DFT results

crystal, space group, system, functional, remark, net magnetic moment μ [Bohr magnetons per atom]
CoNiCu, I4mm, "+2% biaxial strain in the (100) plane, other dimensions held", GGA-PBEsol, -, 0.74
tetragonal SrCaRu₂O₆, #123, -, HSE03, doubtful, 0.40
Ru3Co, Imm2, "+3% uniaxial strain along [010], other dimensions held", PBE+rVV10L, -, 0.19
orthorhombic Co₃NiTi₂, #38, constrained to the Co₃NiIn₂ lattice, TPSS, -, 0.39